Calculated properties

ScAl2Si2 (space group P-3m1), (0001) surface, 6.2 Å film
functional: hybrid DFT (HSE06)
remark: doubtful: it includes the strain energy of another functional's geometry
surface energy: 1.03 J/m²

ordered In₀.₅Ga₀.₅Te(101) surface (space group I4/mcm, no. 140), 10.4 Å thick film
functional: SevenNet-0 (machine-learned potential)
surface energy: 0.24 J/m²

NbMo₃(110) surface (space group Fm3̄m, no. 225), 8.9 Å thick film
functional: DFT-PBEsol
surface energy: 3.00 J/m²

Ti2Ge (space group I4/mcm), (101) surface, 7.8 Å film
functional: DFT (LDA)
remark: doubtful: it includes the strain energy of another functional's geometry
surface energy: 2.20 J/m²

YScGa(100) surface (space group P4/nmm, no. 129), 10.6 Å thick film
functional: hybrid DFT (HSE06)
remark: doubtful: it includes the strain energy of another functional's geometry
surface energy: 1.31 J/m²

ordered ZnSe₀.₂Te₀.₈(010) surface (space group Cm, no. 8), 8.5 Å thick film
functional: DFT (r2SCAN)
surface energy: 0.32 J/m²

BaCo₆As₄(101) surface (space group I4/mmm, no. 139), 11.2 Å thick film
functional: DFT-PBEsol
surface energy: 1.52 J/m²

Heusler GdPd₂In(110) surface, 4.8 Å thick film
functional: DFT (r2SCAN)
remark: doubtful: it includes the strain energy of another functional's geometry
surface energy: 0.89 J/m²

Mo₆Ag(001) surface (space group Fmmm, no. 69), 15.8 Å thick film
functional: EAM (force field)
surface energy: 2.13 J/m²

LaCu₂F₆(110) surface (space group C2/m, no. 12), 7.4 Å thick film
functional: WC
remark: doubtful: it includes the strain energy of another functional's geometry
surface energy: 0.33 J/m²

CsRbCaCl₄(100) surface (space group I4mm, no. 107), 8.0 Å thick film
functional: DFT (r2SCAN)
surface energy: 0.20 J/m²

Nb₃Rh₇(100) surface (space group C2/m, no. 12), 6.9 Å thick film
functional: DFT-PBEsol
surface energy: 2.65 J/m²

NpPd₂Ge₂(100) surface (space group I4/mmm, no. 139), 4.1 Å thick film
functional: PET-OMat-S (machine-learned potential)
surface energy: 1.12 J/m²

ZrAuGa (space group P-6m2), (11-20) surface, 8.7 Å film
functional: DFT (r2SCAN)
surface energy: 1.81 J/m²

YTaO₄(100) surface (space group Pmn2₁, no. 31), 3.5 Å thick film
functional: MACE-MPA-0 (machine-learned potential)
surface energy: 0.65 J/m²

La₃NPSb(001) surface (space group P2₁/m, no. 11), 9.2 Å thick film
functional: r2SCAN+SOC
remark: doubtful: it includes the strain energy of another functional's geometry
surface energy: 0.65 J/m²